At the r2SCAN+rVV10 level, In2SiSeS2 [C2/m] shows a S 3p orbital occupancy per atom of 4.6 and a S 3p-band center vs. VBM (occupied states) of -3.73 eV.

At the r2SCAN+rVV10 level, Hg$_3$HfSe$_2$Cl$_6$ [P$\bar{3}$m1, no. 164] shows an average electron effective mass of 0.97 m0.